## low-density amorphous InGaZnO4 (4.75 g/cm³), 24 In atoms, melt-quench model no. 6, without defects
LAK on r2SCAN geometries results
remark: such values missed their lab check, which had only other elements; a learned potential made the glass
mean absolute ¹¹⁵In quadrupolar coupling constant C_Q over all sites: 216 MHz
average magnitude of C_Q(¹¹⁵In) for the 3 In atoms bonded to 4 O: 210 MHz
average magnitude of C_Q(¹¹⁵In) for the 16 In atoms bonded to 5 O: 211 MHz
average magnitude of C_Q(¹¹⁵In) for the 5 In atoms bonded to 6 O: 238 MHz

## amorphous multicomponent oxide with In, Ga and Zn cations in a mole ratio of 1:1:4, 12 In atoms, melt-quench model no. 4, without defects
LAK on r2SCAN geometries results
remark: such values missed their lab check, which had only other elements; a learned potential made the glass
mean absolute ¹¹⁵In quadrupolar coupling constant C_Q over all sites: 200 MHz
average magnitude of C_Q(¹¹⁵In) for the 5 In atoms bonded to 5 O: 222 MHz
average magnitude of C_Q(¹¹⁵In) for the 7 In atoms bonded to 6 O: 185 MHz

## amorphous multicomponent oxide with In, Ga and Zn cations in a mole ratio of 2:2:1, no defects
LAK on r2SCAN geometries results
remark: such values missed their lab check, which had only other elements; a learned potential made the glass
¹¹⁵In ⟨abs(C_Q)⟩ (mean over 8 quenched cells): 206 MHz
average absolute indium-115 quadrupole coupling constant C_Q (smallest of 8 quenched samples): 189 MHz
upper end of the range of mean ¹¹⁵In C_Q magnitudes across 8 quenched samples: 227 MHz
scatter (1σ) of the mean size of the quadrupole coupling C_Q of ¹¹⁵In (over 8 quenched samples): 13 MHz

## amorphous multicomponent oxide with In, Ga and Zn cations in a mole ratio of 2:1:1, 36 In atoms, melt-quench model no. 6, without defects
LAK on r2SCAN geometries results
remark: such values missed their lab check, which had only other elements; a learned potential made the glass
mean absolute ¹¹⁵In quadrupolar coupling constant C_Q over all sites: 205 MHz
average magnitude of C_Q(¹¹⁵In) for the 14 In atoms bonded to 5 O: 213 MHz
average magnitude of C_Q(¹¹⁵In) for the 21 In atoms bonded to 6 O: 204 MHz

## amorphous multicomponent oxide with In, Ga and Zn cations in a mole ratio of 5:1:3, 40 In atoms, melt-quench model no. 1, without defects
LAK on r2SCAN geometries results
remark: such values missed their lab check, which had only other elements; a learned potential made the glass
mean absolute ¹¹⁵In quadrupolar coupling constant C_Q over all sites: 176 MHz
average magnitude of C_Q(¹¹⁵In) for the 13 In atoms bonded to 5 O: 215 MHz
average magnitude of C_Q(¹¹⁵In) for the 27 In atoms bonded to 6 O: 158 MHz